{"compound": "α-cristobalite SiO2(101) with 4.9 single silanols per nm²", "system": "band of the Si-O stretch of O bonded to Hf and Si (mixed with the Hf-O stretch of O bonded to Hf and Si; one mode per cell) at the reacting site after the step O-H* + HfI4 → O-HfI3* + HI, 1.6 nm² cell", "method": "r²SCAN+rVV10", "remark": "not checked against measurements; the product may have lower forms", "I_IR per cell (E ⊥ surface) [km/mol]": 450}
{"compound": "amorphous InGaZnO4 with 6.9 OH per nm²", "system": "band of the Si-O stretch of O bonded to Ga and Si (mixed with the Ga-O stretch of O bonded to Ga and Si; one mode per cell) at the reacting site before the step O-H* + O-SiH3* → (O)2SiH2* + H2 (earlier: SiH3(NiPr2) binds at O-H and loses NiPr2 as HNiPr2), 1.2 nm² cell", "method": "PBEsol", "remark": "not checked against measurements; one small patch, and a learned potential made the glass", "I_IR per cell (E ⊥ surface) [km/mol]": 19}